Formula	Symmetry	System	Functional	Remark	Result
the gas-phase reaction AlH2(OH) → AlH + H2O	-	-	ωB97M(2)//PBE0-D3(BJ)	not checked against measurements	reaction enthalpy at 298 K 250.2 kJ/mol
Ru(EtCp)2 adsorbed on bare θ-TaN(0001), ending in Ta	-	coverage 1.12 per nm², reacted: split into RuC14H17 (on Ta) and H (on Ta), 1 Ru-C, 1 C-C and 1 C-H bonds opened and 1 Ru-C bond formed	r2SCAN+rVV10	this method missed its lab check; the surface is metastable, as it has a lower form; other products may be lower	reactive adsorption energy from the gas (negative if exothermic) -5.20 eV
AgMo6Se8	R-3	r2SCAN structure	r2SCAN + SOC + Boltzmann transport with a constant mean free path	the same calculation in r2SCAN missed its lab check	apparent carrier density from the size of the mean Hall coefficient at 295 K 2.40 ×10²² cm⁻³; Hall mobility at 295 K per nm of mean free path 0.635 cm²/(V s)
LiAl	Fd-3m	randomly placed Li vacancies, 6.2 per 100 lattice sites, or 12% of the Li sites	DFT (PBEsol)	-	density 1.77 g/cm³; volume change from the perfect crystal with as many sites (uncertain by 0.5 points or more) -2.4 %